Calculations on Mn6SbO12 [P-1, triclinic] with DFT-HSE06 yield a net magnetic moment μ of 1.21 μB per atom.